Computed values

| Compound | Space group | Functional | net magnetization [μB/atom] |
|---|---|---|---|
| CuCoV4O12 | P1 | r2SCAN+U | 0.0 |